Calculated properties

Task: estimate the RPBE on r2SCAN geometries result for Os on Ru's site at the I1 stacking fault on (0001) in Ru in P63/mmc (remark: not checked against measurements).
Answer: E_seg at the site nearest the fault plane, negative for binding 0.016 eV and ΔE_seg (most favorable site near the fault, negative = segregation favored) -0.007 eV

Task: estimate the PBEsol on r2SCAN geometries result for one Ge atom replacing one Si atom at the (4,2)-type single Shockley SF on (0001) in hexagonal SiC in P6_3mc, no. 186 (6H polytype, Zhdanov stacking sequence running towards the silicon face, in the 0 charge state) (remark: not checked against measurements).
Answer: E_seg at the site nearest the fault plane, negative for binding 0.020 eV and ΔE_seg (most favorable site near the fault, negative = segregation favored) 0.000 eV

Task: estimate the PBEsol on r2SCAN geometries result for Ta_Cu at the (111) extrinsic stacking fault in cubic Cu in Fm-3m, no. 225 (remark: not checked against measurements).
Answer: E_seg at the site nearest the fault plane, negative for binding -0.038 eV